Calculated properties

PET-OMat-S (machine-learned potential) run on orthorhombic W2Ru5Pt (Amm2) finished: lowest zone-center optical phonon frequency (negative if imaginary) = 96.33 cm-1
r2SCAN run on cubic TaIrCoCu (F-43m) finished: lowest zone-center optical phonon frequency (negative if imaginary) = 172.8 cm-1
SevenNet-l3i5 (machine-learned potential) run on tetragonal Er2CuO4 (I4/mmm) finished: lowest zone-center optical phonon frequency (negative if imaginary) = 82.35 cm-1
PET-OMAD-S (machine-learned potential) run on tetragonal CdAl2Te4 (P-42m) finished: lowest zone-center optical phonon frequency (negative if imaginary) = 45.11 cm-1